DFT results

1. RhSnZn (space group F-43m), (110) slab, film thickness 4.3 Å: HSE06 hybrid DFT theoretical band gap 0.00 eV
2. Ge$_{6}$NbTi$_{2}$, thin (001)-oriented layer, ~14 Å slab cut parallel to the {0001} planes of the hexagonal parent structure: GGA-PBEsol theoretical band gap 0.00 eV
3. Nb$_{5}$P$_{6}$Ta (space group C2), phosphorus-site antimony (Sb$_\text{P}$) (site 1 of 4), sublattice concentration 1/18: r2SCAN meta-GGA theoretical gap between filled and empty levels 0.000 eV
4. F$_{3}$InMn (space group Ama2), (010) slab, film thickness 13.5 Å: HSE06 hybrid DFT (remark: not the ground state) largest spin moment on one atom 4.308 μB